Calculated properties

Task: estimate the LDA result for Cr4OS3Cl4 (Pmm2).
Answer: highest spin magnetic moment among all atomic sites 3.253 μB

Task: estimate the GGA-PBE result for FeHf3Si3 (Pnma, no. 62).
Answer: highest spin magnetic moment among all atomic sites 0.000 μB